Simulation summary

compound & space group & case & method & mean distance to the closest neighbouring atom [angstrom] & average first-shell bond length around the Ga site [angstrom] \\
\hline
Cu2Ga2SO3 & Cm & on the lattice of Cu2In2SO3 & r2SCAN & 1.913 & 2.144 \\